First-principles data

compound; case; method; remark; intrinsic switching field from the maximum slope of the energy path, forward [MV/cm]; intrinsic coercive field from max. dE/dP along the path, backward switching [MV/cm]
wurtzite AlN with Sc on 41.7% of the cation sites; (0001) film at +2% biaxial strain, one quasi-random Al28Sc20N48 cell, uniform polarization reversal through the layered hexagonal structure; GGA-PBEsol; "the same calculation in r2SCAN+rVV10 missed its lab check; real films switch at far lower fields"; 5.0; 5.3
Sr-substituted polar orthorhombic HfO2 with Sr on 3.12% of cation sites and 1.56% of the O sites vacant to compensate it; (001) film, -1% biaxial strain, Hf31SrO63 SQS cell, homogeneous polarization switching via Pbcm with O crossing the cation planes; GGA-PBEsol; "the same calculation in r2SCAN+rVV10 missed its lab check; real films switch at far lower fields"; 21.0; 20.2
HfO2 (polar orthorhombic, Pca2_1) co-doped with Gd on 6.25% and Ce on 3.12% of cation sites, with charge-compensating vacancies on 1.56% of the O sublattice; stress-free, single Hf29Gd2CeO63 special quasirandom structure, collective polarization reversal through the nonpolar tetragonal intermediate; r²SCAN; "the same calculation in r2SCAN+rVV10 missed its lab check; real films switch at far lower fields"; 14.1; 10.2
Hf0.5Zr0.5O2:Ge (Pca2₁, Ge on 6.25% of cation sites); (111) film, +1% biaxial strain, Hf15Zr15Ge2O64 SQS cell, homogeneous polarization switching with polar and spacer layers interchanged; GGA-PBEsol; "the same calculation in r2SCAN+rVV10 missed its lab check; another path to the same state is lower; real films switch at far lower fields"; 9.5; 10.1
Lu- and Nb-codoped o-ZrO2 (Pca2₁), Lu at 12.5% and Nb at 12.5% of the cation sublattice; fully relaxed at zero stress, one Zr24Lu4Nb4O64 special quasirandom structure, uniform switching path that exchanges the polar and spacer layers; GGA-PBEsol; "the same calculation in r2SCAN+rVV10 missed its lab check; another path to the same state is lower; real films switch at far lower fields"; 11.7; 13.4
Ba-substituted polar orthorhombic ZrO2 with Ba on 6.25% of cation sites and 3.12% of the O sites vacant to compensate it; zero stress, one Zr30Ba2O62 SQS supercell, coherent switching, oxygen moving across the cation planes, Pbcm pathway; r²SCAN+rVV10; "this method missed its lab check; real films switch at far lower fields"; 14.5; 14.4
ferroelectric orthorhombic phase of ZrO2 with 6.25% Ce on cation sites, the dopants filling neighbouring cation layers perpendicular to [010] one after another; zero stress, Zr30Ce2O64 supercell, homogeneous polarization switching via the tetragonal phase; r²SCAN+rVV10; "this method missed its lab check; real films switch at far lower fields"; 9.3; 9.4
wurtzite AlN with Zn on 4.17% of the cation sites and V on 2.08% of the cation sites; stress-free, one quasi-random Al45Zn2VN48 cell, uniform polarization reversal through the layered hexagonal structure; LDA; "the same calculation in r2SCAN+rVV10 missed its lab check; real films switch at far lower fields"; 26.0; 26.0
wurtzite Al0.75Sc0.25N with 16.7% La on the cation sublattice; biaxially strained (0%) (0001) film, single Al28Sc12La8N48 SQS, coherent polarization reversal through the layered hexagonal phase; r²SCAN; "the same calculation in r2SCAN+rVV10 missed its lab check; real films switch at far lower fields"; 27.4; 29.5
polar orthorhombic Hf0.75Zr0.25O2 (space group Pca2₁); stress-free, single Hf24Zr8O64 special quasirandom structure, collective polarization reversal through the nonpolar tetragonal intermediate; r²SCAN+rVV10; "this method missed its lab check; real films switch at far lower fields"; 17.3; 17.1
wurtzite Al0.67Sc0.33N with Y on 4.17% of the cation sites; stress-free, one quasi-random Al30Sc16Y2N48 cell, uniform polarization reversal through the layered hexagonal structure; r²SCAN+rVV10; "this method missed its lab check; real films switch at far lower fields"; 12.4; 13.0
polar orthorhombic (Pca21) ZrO2 with Y on 6.25% of the cation sites, Ge on 3.12% of the cation sites and compensating vacancies on 1.56% of the O sites; stress-free, one quasi-random Zr29Y2GeO63 cell, uniform polarization reversal with oxygen crossing the cation planes, through Pbcm; r²SCAN; "the same calculation in r2SCAN+rVV10 missed its lab check; real films switch at far lower fields"; 18.8; 16.1
wurtzite GaN with 16.7% Gd on the cation sublattice; zero stress, single Ga40Gd8N48 SQS, homogeneous polarization switching via the nonpolar h-BN-like phase; r²SCAN+rVV10; "this method missed its lab check; real films switch at far lower fields"; 31.1; 30.7
wurtzite Al0.75Sc0.25N with La on 8.33% of the cation sites; (0001) film at +2% biaxial strain, one quasi-random Al32Sc12La4N48 cell, uniform polarization reversal through the layered hexagonal structure; r²SCAN; "the same calculation in r2SCAN+rVV10 missed its lab check; real films switch at far lower fields"; 21.7; 20.8
Y- and Ta-codoped o-Hf0.5Zr0.5O2 (Pca2₁), Y at 12.5% and Ta at 12.5% of the cation sublattice; zero stress, one Hf12Zr12Y4Ta4O64 SQS supercell, coherent switching, oxygen moving across the cation planes, Pbcm pathway; GGA-PBEsol; "the same calculation in r2SCAN+rVV10 missed its lab check; real films switch at far lower fields"; 16.2; 17.1
Ca-substituted polar orthorhombic Hf0.5Zr0.5O2 with Ca on 3.12% of cation sites and 1.56% of the O sites vacant to compensate it; (111) film, 0% biaxial strain, Zr16Hf15CaO63 SQS cell, homogeneous polarization switching via Pbcm with O crossing the cation planes; r²SCAN; "the same calculation in r2SCAN+rVV10 missed its lab check; real films switch at far lower fields"; 18.4; 17.5